First-principles data

compound, symmetry, system, functional, median energy of optical excitations [eV]
CaAl2O4, "P21/m, monoclinic", -, DFT-HSE06, 14.53
CdH2F4, "Fddd, orthorhombic", -, DFT-HSE06, 17.27
Sn2Ge2SeTe3, "Cm, monoclinic", -, DFT-PBEsol, 1.379
CuBC4N4, "P-43m, cubic", -, DFT-r2SCAN, 7.674
Ge2Mg2S3Te, "Cm, monoclinic", -, DFT-HSE06, 4.350
MgGa2SnN4, "Pmm2, orthorhombic", -, DD-RSH-CAM, 7.970
α-cristobalite SiO2, -, "neutral silicon self-interstitial, 24-atom cell", DFT-PBEsol, 10.63
Cs2LiAgBrCl3, "Pmm2, orthorhombic", -, M11, 16.31